## a-HfO₂ functionalized with OH at 6.7 groups/nm², F atom (bonded to Xe; accepting an H bond from O) of intact adsorbed XeF2, coverage = 0.84/nm2
PBEsol ΔSCF on r2SCAN+rVV10 geometries results
remark: not checked against measurements; one small patch, and a learned potential made the glass; at best metastable, as a reacted form is lower; less sure, as electrons probably drifted into a level that the hole pulls down
core-level F 1s binding-energy shift (relative to F bonded to Xe in gaseous XeF2): -1.55 eV

## α-quartz silica, interstitial fluorine neighboring a tin-for-silicon substitution, charge -1, atom: F with 1 Sn at 1.99 Å and 2 O at 2.47 to 2.57 Å, part of the defect
HSE06 ΔSCF on r2SCAN geometries results
remark: such values missed their lab check, which had only other elements
core-level F 1s binding-energy shift (relative to F on O's site at charge +1): -7.61 eV

## amorphous Al2O3 with 7.2 F per nm², F atom (bonded to Al of the surface) of intact adsorbed ClF3, coverage 0.90 per nm²
PBEsol ΔSCF on r2SCAN+rVV10 geometries results
remark: not checked against measurements; one small patch, and a learned potential made the glass; the surface is metastable, as it has a lower form; partly dissociated, with a bond stretched by over 18%; a bond of the surface opens
core-level F 1s binding-energy shift (relative to F bonded to Cl in gaseous ClF3, 1.71 Å from its heavy neighbour): -0.49 eV

## diamond cubic silicon, interstitial fluorine neighboring a substitutional carbon dopant, charge -1, atom: F with 2 Si at 1.89 to 2.01 Å, part of the defect
PBEsol ΔSCF on r2SCAN geometries results
remark: such values missed their lab check, which had only other elements; one k-point can split like atoms by about 0.3 eV
core-level F 1s binding-energy shift (relative to interstitial F at charge +1): -3.44 eV